PET-OMAD-S (machine-learned potential) gives fluorite-type platinum dialuminide (+1% biaxial strain parallel to (001)) a frequency of the lowest Γ-point optical mode (negative values denote imaginary frequencies) of 232.7 cm⁻¹.
GFN1-xTB (tight binding) predicts that GeSi₅ in C2/m has a volume per atom of 22.4 Å³ per atom.
r²SCAN gives PbSi₅C₅Sn in P3m1 (under 4 GPa pressure) (remark: doubtful) an average DOS within approximately ±0.4 eV of the Fermi level of 0.114 states/eV per atom.
PBE+D3(BJ) gives ordered Mo₀.₅W₀.₅STe in P-6m2 a volume per atom of 20.5 Å³ per atom.
PBEsol gives Mg3ZnO4 in Cmmm a relative total energy (R-3m phase taken as zero) of -0.99 meV/atom.
PBEsol gives ordered Ge₀.₆₂₅Sn₀.₃₇₅ in P3m1 (remark: doubtful) an average DOS within approximately ±0.2 eV of the Fermi level of 0.071 states/eV per atom.
PBE+D3(BJ) gives SnCSi₂O₈ in C2 (-1.5% biaxial strain parallel to (010)) a calculated minimum vertical band gap of 2.914 eV.
PBE gives Ga₃PAs₂ in Cm ([001] axis strained uniaxially by -1.2%) a longest Ga–neighbour distance in the first coordination sphere of 2.492 Å and a mean transverse normal strain of 0.317 %.